DFT results

DFT-LDA predicts that ZnMgPtSb [F-43m] has a volume of 17.4 Å³/atom.